Computed values

SnPb4SeTe4 (#12) by DFT-HSE06 → volume per atom 33.0 Å³ per atom
yttrium manganese nickel germanide Y2MnNi3Ge4 (#21) by DFT-PBEsol → volumetric mass density 7.427 g/cm^3, mean nearest-neighbour (NN) spacing 2.472 angstrom, a 5.621 angstrom, lattice constant b 9.896 angstrom, c 5.622 angstrom, average nearest-neighbor distance around Mn (CN = 4) 2.317 angstrom
fcc gold, [111] axis strained by +1.5%, remaining dimensions unchanged by EAM (force field) → total energy per atom referenced to zero strain 2.600 meV/atom, applied uniaxial stress (σ > 0 for tension) 3.209 GPa
barium antimonide Ba2Sb (#225) by DFT-PBEsol → average DOS within approximately ±0.2 eV of the Fermi level 0.907 states/eV per atom, mean Fermi velocity ⟨v_F⟩ 3.156 10⁵ m/s, arithmetic mean of the Voigt and Reuss shear moduli 8.69 GPa, VRH-averaged elastic modulus E 23.52 GPa, elastic stiffness c11 45.21 GPa, elastic stiffness c12 17.44 GPa